First-principles data

Heusler Ni2TiGa [Fm-3m]; B3LYP; magnetization M 0.17 Bohr magnetons per atom
tetragonal Co$_2$B [I4/mcm]; LAK; magnetization M 0.98 Bohr magnetons per atom; vs experimental value: saturation moment per atom 0.507 μB (printed per 3d atom)
B19 PtTi; revTPSS; magnetization M 0.00 Bohr magnetons per atom
Fe7C3 [Pnma]; rev-vdW-DF2; magnetization M 1.16 Bohr magnetons per atom
MnBr2 [P-3m1]; DFT (r2SCAN) (remark: in its own antiferromagnetic order); magnetization M 0.00 Bohr magnetons per atom
Al$_2$FeO$_4$ spinel; RPBE (remark: in its own antiferromagnetic order); magnetization M 0.00 Bohr magnetons per atom
YNi2B2C [I4/mmm]; vdW-DF-cx; magnetization M 0.00 Bohr magnetons per atom
monoclinic VLaI$_5$O$_{16}$ [P2$_1$/c]; r²SCAN+D3; magnetization M 0.04 Bohr magnetons per atom
orthorhombic MoI$_2$ [Cmce]; optB86b-vdW; magnetization M 0.00 Bohr magnetons per atom
Cs [Im-3m]; LAK; magnetization M 0.21 Bohr magnetons per atom
CaMn2O4 [Pbcm]; r²SCAN0 (remark: in its own antiferromagnetic order); magnetization M 0.00 Bohr magnetons per atom
BaFe2Se3 [Pnma]; HSEsol (remark: in its own antiferromagnetic order); magnetization M 0.00 Bohr magnetons per atom